Calculated properties

DFT-r2SCAN predicts that a two-dimensional structure of MgP2S6Sn has an ionization potential of 5.88 eV.
SCAN predicts that a two-dimensional structure of ordered HfS0.5Se1.5 (+6% equibiaxial in-plane strain) has an ionization potential of 6.49 eV.
DFT-PBE gives a two-dimensional structure of BrNZr an ionization potential of 6.47 eV.
DFT-PBEsol predicts that a sheet of HfZrS2Se2 has an ionization potential of 5.88 eV.
PBE0@PBE gives a two-dimensional structure of GeSb2Se4 (remark: doubtful) an ionization potential of 5.37 eV.
DFT-PBE predicts that a two-dimensional structure of GeSb2Te4 (at the lattice parameters of SnSb2Te4) has an ionization potential of 5.04 eV.
PW91 gives a two-dimensional structure of GeSe an ionization potential of 4.75 eV.
r2SCAN+D3(BJ) predicts that a sheet of In2Ga4Se3S3 (remark: doubtful) has an ionization potential of 6.29 eV.